[r2SCAN] BCuS2(100) slab [#4], outermost layer S, subsurface Cu, from the bulk band edges: electron affinity = 4.3 eV
[r2SCAN+rVV10] Ba2GaLiS4(10-1) slab [#11], outermost layer Li, subsurface Ba: mean of the two principal surface stresses (tension positive) = 0.3 N/m
[r2SCAN] 6H-perovskite Ba3Ir2LaO9(021) slab, outermost layer Ba, subsurface BaO6: work function φ = 3.9 eV
[r2SCAN with HSE06 band edges] Al2Ca2O5 [#69], Ca_i (remark: further charges may be stable): (0/+2) defect level above the top of the valence band = 4.54 eV, (0/+2) defect level below the bottom of the conduction band = 0.62 eV
[r2SCAN] FeHfSi [#62], neutral v_Si, Si-rich limit: E_f (unrelaxed) = 3.84 eV, Δμ_tot = 0.3 μB
[HSE06] 2H-MoS2 [#194], Pd_Mo: luminescence band width at 300 K for capture of an electron by the defect with charge 0 = 0.20 eV
[r2SCAN with HSE06 band edges] ZnBe3Te4 [P-43m], Te vacancy, in the growth that favours it most (remark: further charges may be stable): defect formation energy E^f for a mid-gap Fermi level = 2.96 eV
[HSE06] hexagonal-diamond Ge [P63/mmc], B on Ge's site: (-1/0) defect level above the top of the valence band = 0.02 eV, (-1/0) defect level below the bottom of the conduction band = 0.37 eV [measured: Ge (Fd-3m): defect level above the valence band 0.01 eV (for B, acceptor ionization energy), defect level above the valence band 10.8 meV, or 0.0108 eV (for B, acceptor, ground state)]